Calculated properties

## amorphous Al2O3 on amorphous InGaZn4O7, Zn atom (bonded to 4 O at 1.98 to 2.22 Å; 2.5 Å from the defect's centre; 1.2 Å into the amorphous Al2O3 from the interface) at N on O's site with added H (charge +5; spin moment 1 μB; 1.1 Å into the amorphous InGaZn4O7 from the interface) in a stack
PBEsol ΔSCF on HSE06 geometries results
remark: atoms' shifts narrowly missed their lab check; one small model of the interface; includes a wider rearrangement of the stack; atoms move off their sites; includes this model's interface dipole
initial-state part of the Zn 2p shift (relative to the mean line inside the amorphous InGaZn4O7 without the defect): 1.59 eV
final-state (screening) part of the Zn 2p shift (relative to the mean line inside the amorphous InGaZn4O7 without the defect): 0.35 eV

## gas-phase silylation Ir(acac)3 + SiH4 → Ir(SiH3)(acac)2 + Hacac, Hacac: acetylacetone (enol), acac: acetylacetonate
ωB97M-V//ωB97X-D3(BJ) results
Eckart tunneling factor at the highest transition state (100 °C): 1.5
Eckart tunneling factor at the highest transition state (200 °C): 1.3
Eckart tunneling factor at the highest transition state (300 °C): 1.2
Eckart tunneling factor at the highest transition state (400 °C): 1.1

## BN (#216), Si–H defect pair (Si_B–Hᵢ), charge +1, spin 1/2, about C3v symmetry, nucleus: Si with 1 H at 1.63 Å and 4 N at 1.70 Å, part of the defect, 1.63 Å from the atom with the most spin
r2SCAN on HSE06 geometries results
remark: this charge is never the stable one; the isotropic part lacks core polarization
isotropic ²⁹Si hyperfine coupling a: 14.5 MHz
axial ²⁹Si hyperfine coupling b (A∥ = a + 2b): -8.20 MHz

## Li-Sc co-doped h-BN-like ZnO (8.33% Li, 8.33% Sc of cation sites), constrained to be planar, stress-free, one quasi-random Zn40Li4Sc4O48 cell
r2SCAN+rVV10 results
remark: not checked against measurements
energy relative to the wurtzite phase: 46.2 meV per formula unit

## ferroelectric orthorhombic HfO₂, Mg–Ta defect pair (Mg_Hf–Ta_Hf), charge 0, spin 1/2, about C1 symmetry, nucleus: Hf with 7 O at 2.02 to 2.26 Å, 2.24 Å from the atom with the most spin
PBEsol on HSE06 geometries results
remark: this charge is never the stable one; the electron may be partly the host's own
net spin on the atom (in its Voronoi cell): -0.008 electrons

## an antiparallel bilayer of MgCl2 on PtS2 midway between AbC AcB and AbC BaC stacking, sites lettered from the bottom, anions in capitals, strained to a common lattice
rev-vdW-DF2 results
remark: not checked against measurements
energy relative to AbC AcB stacking: 12.78 meV per unit cell
interlayer spacing between the facing atomic planes: 3.182 Å
electrostatic potential step (vacuum above minus below): 167.1 mV

## reaction SiBr* + H* → HBr* + Si* on Mo/Si-terminated tetragonal MoSi2(110)
harmonic transition-state theory on RPBE//rev-vdW-DF2 results
remark: the path's real top is probably higher; only an estimate, as no saddle converged
log10 of the forward rate constant in s⁻¹ (200 °C, per site at unit coverages): 0.6
log10 of the forward rate constant in s⁻¹ (300 °C, per site at unit coverages): 2.7
log10 of the forward rate constant in s⁻¹ (400 °C, per site at unit coverages): 4.1
log10 of the backward rate constant in s⁻¹ (300 °C, per site at unit coverages): 9.5

## reaction Rh(cyclo[CCH2CH2CHCHCH2CH2CH])(Cp)* → Rh(Cp)* + cyclo[CCH2CH2CHCHCH2CH2CH]* on Rh(100)
rev-vdW-DF2 results
remark: this method missed its lab check; an adsorbate's ring lies on the surface, and has nearly left its metal; the barrier may be too low, as DFT didn't follow the whole path; the barrier may be far too high, as the path may not begin at the reactant's lowest pose
activation barrier from the adsorbed reactant: 0.92 eV

## Ho-substituted polar orthorhombic HfO₂ with Ho on 6.25% of cation sites and 1.56% of the O sites vacant to compensate it, stress-free, one quasi-random Hf30Ho2O63 cell
DFT-LDA results
remark: not checked against measurements
mean optical permittivity: 5.10

## 2H-WSe2 (P63/mmc), vacancy of W, net spin 2 μB at charge 0 and 3 μB at charge -1, in a metastable form at charge 0
hybrid DFT (HSE06) results
remark: the spin is unsure
transition level above valence band (0/-1): 0.41 eV
transition level below conduction band (0/-1): 1.02 eV

## hydrogenated amorphous Si network (H₁₂Si₁₀₈) in which 10% of the atoms are H, reaction Si-H + HBr → Si-Br + H2 of one molecule with one Si-H bond, at one 1.5 Å bond picked as typical, with the attacked Si bonded to H at 1.50, Si at 2.38, Si at 2.39 and Si at 2.41 Å, and the leaving H to 1 Si, at the transition state
r2SCAN+rVV10 results
remark: a learned potential made the glass
imaginary wavenumber with the rest of the glass held still: 35 cm-1
distance from the attacked Si to the leaving H: 1.95 Å
distance from the attacked Si to the molecule's Br: 2.84 Å
distance from the molecule's Br to the transferred H: 2.21 Å
distance from the leaving H to the transferred H: 0.80 Å

## TiSi₂ (#70), tin atoms randomly occupying silicon lattice sites, 6.2 per 100 lattice sites, or 9% of the Si sites
LDA on PBEsol geometries results
density of states at the Fermi level: 0.39 states/(eV atom)

## MgO (Fm-3m), Ti on Mg's site next to a vacancy of O, charge 0, spin 1, about C4v symmetry, nucleus: Ti with 5 O at 2.14 to 2.27 Å, part of the defect and with the most spin
r2SCAN on HSE06 geometries results
remark: transition-metal guests' couplings missed their lab check; much of the isotropic part may be the PAW potential's error; the orbital term is left out, and may be large; in a test radical the isotropic part was over 25% off the all-electron value
isotropic ⁴⁷Ti hyperfine coupling a: -1.29 MHz

## Si (Fd-3m), W on Si's site at the Frank partial of interstitial type, Burgers vector 1/3⟨111⟩, line along ⟨110⟩, fault plane (111), core structure: 5/7 ring, with every atom fourfold, one defect per 15.4 Å of line
HSE06 on r2SCAN geometries results
remark: the same calculation in r2SCAN missed its lab check
binding energy to the dislocation (positive if they attract, charge 0): 1.52 eV
binding energy to the dislocation (positive if they attract, charge -1): 1.88 eV

## tetragonal ZrO₂ (P42/nmc), clamped to the polar phase's (011) plane at +2% biaxial strain, in its own lowest orientation
HSE06 on r2SCAN+rVV10 geometries results
remark: not checked against measurements
calculated band gap: 5.74 eV

## (In, F) co-doped anatase TiO₂ (1 In_Ti + 1 F_O in 16 f.u.), lowest arrangement found, stress-free, space group Pmm2, the ideal anatase cell's axes a ≤ b, single domain at 0 K and fixed strain
r2SCAN+rVV10 with PBEsol's Born charges and ε∞ results
remark: this method missed its lab check; functionals disagree over twofold along one direction; the cell is polar, so this may be a frozen ferroelectric's response
mean static permittivity: 57.8
static permittivity along a: 50.3
static permittivity along b: 97.7
static permittivity along c: 25.6

## reaction TaH2Cp2* → TaHCp2* + H* on N-terminated ε-TaN(10-11)
RPBE//rev-vdW-DF2 results
remark: this method puts whole depositions too far uphill; an adsorbate's ring lies on the surface, and has nearly left its metal
reaction energy (each species adsorbed separately): -0.59 eV

## ZrSSe/SnSe₂ heterobilayer (top/bottom) in AbC/AcB stacking, upper layer S-Zr-Se bottom to top, sites lettered from the bottom, anions in capitals, strained to a common lattice
rev-vdW-DF2 results
remark: not checked against measurements
valence band maximum relative to the vacuum above: -6.078 eV
conduction band minimum relative to the vacuum above: -5.497 eV

## Ta₂C (#164), F bound to the Ta vacancy, F next to 3 Ta, including the vacancy's formation, F taken from HF with release of H2, removed Ta referred to the pure element
RPBE on rescaled r2SCAN geometries results
remark: not checked against measurements
solution energy (without zero-point energy): 4.63 eV
solution energy (with zero-point energy from r2SCAN): 4.58 eV

## Co(41̄3̄0) (#194), unreconstructed, terrace ending in a close pair of planes, vicinal to (10-10), lowest-energy edge termination in PBEsol, whose least coordinated atom is Co with 7 neighbours
DFT (PBEsol) results
remark: not checked against measurements
surface energy: 2.91 J/m²
experimental value: Co (phase not stated): mean surface energy = 2.282 J/m² (high temperature, printed temperature unit doubtful)

## short-circuited RuAl(110)/Hf₀.₅Zr₀.₅O₂(001)/RuAl(110) capacitor with a ferroelectric Pca2_1 film, 8 cation planes thick, ordered alloy, CsCl-type RuAl strained to fit the film, abrupt single-domain model, polarization counted from cubic fluorite, with 1/2 O removed for each outermost cation at its top interface, polarized away from the top interface
r2SCAN+rVV10 results
remark: not checked against measurements
out-of-plane polarization in the film's middle as a share of the bulk's: 106 %

## *CH₃CH₂I → *C₂H₅ + *I on Mo(110) predosed with chlorine to 8.9 atoms nm⁻², 1.12 nm² cell
RPBE//rev-vdW-DF2 results
remark: the layer rearranges into a higher form than its reference, and a lower one may exist; the barrier may be too high, as the path starts above the reactants' lowest state; the saddle is mainly another motion than the bond's breaking
reverse activation barrier from the separately adsorbed products: 0.62 eV

## InN (#186), wurtzite structure, in shear on (0001) along [1-100], other stresses relaxed
DFT (r2SCAN) results
lowest phonon frequency (over a small supercell's wavevectors without the translations, negative if imaginary, at 28% shear strain): 1.26 THz

## the aqueous cleavage of the Al-N bond of AlCl2(H2O)-NHAl(OH)2(H2O) (a cluster model of AlN) by acid hydrolysis with H3O⁺, 3 further explicit waters, etchant at 1 mol/L, hydrolysis
ωB97M-V/SMD//B3LYP-D4 results
remark: this method missed its lab check; the metal has fewer neighbors than in many solids, so may react far more easily than its film; the metal may hold too few waters; ωB97M-V's barriers on metals are below measured ones; forms with a further bridge, which can be much lower, were left out
Gibbs energy barrier at 25 °C (largest rise from the reactants or any minimum reached first): 40.4 kJ/mol
log10 of the Eyring rate per bond in s⁻¹ (25 °C, 1 mol/L of etchant): 5.7